First-principles data

Task: estimate the DFT (PBE) result for ZrTiW12 (Cmmm) (remark: doubtful: it includes the strain energy of another functional's geometry).
Answer: formation energy 0.02 eV per atom

Task: estimate the revPBE result for Co4Fe(110) (I4/mmm, No. 139) (3.5 Å film).
Answer: density of states within about 0.2 eV of the Fermi level 1.180 states/eV per atom, spin polarisation near the Fermi level -74.92 % and largest spin moment on one atom 2.994 μB

Q: What does MACE-MPA-0 (machine-learned potential) give for a neutral C vacancy (V_C) (site 7 of 8) in HfSi7C8 (Pm, No. 6) (32-atom cell, from the pure elements)?
A: The formation energy is 0.85 eV.

Task: estimate the r2SCAN meta-GGA result for Sc2OSeTe(11-20) (R3m, No. 160) (3.7 Å film).
Answer: ionization potential 5.83 eV

Q: What does DFT (PBEsol) give for GaCuPtAs(11-20) (P3m1, No. 156) (7.6 Å film)?
A: The surface energy is 0.98 J/m².

Task: estimate the DFT (PBE) result for Ir3Co (Pm-3m, No. 221).
Answer: density of states within about 0.4 eV of the Fermi level 1.430 states/eV per atom and energy of mixing from Ir and Co in the Fm-3m structure 52.91 meV/atom

Task: estimate the r2SCAN+rVV10 result for Zn3Cd2MgS3Se3 (P31m, No. 157).
Answer: formation energy -0.93 eV per atom

Q: What does HSE06 hybrid DFT give for an isolated sheet of SnS2?
A: The theoretical band gap is 2.51 eV.

Q: What does DFT-LDA give for the (10-10) surface of NiFe (R-3m) (5.7 Å film)?
A: The work function is 4.65 eV.

Task: estimate the HSE06 hybrid DFT result for Zn3Cd2MgO6(100) (C2, No. 5) (15.2 Å film).
Answer: electron affinity 4.38 eV

Q: What does rev-vdW-DF2 give for ZrCo2Si2(100) (I4/mmm, No. 139) (7.4 Å film) (remark: doubtful: it includes the strain energy of another functional's geometry)?
A: The surface energy is 2.86 J/m².

Task: estimate the AM05 result for Li2ClF(110) (P4/mmm, No. 123) (7.1 Å film).
Answer: ionization potential 7.14 eV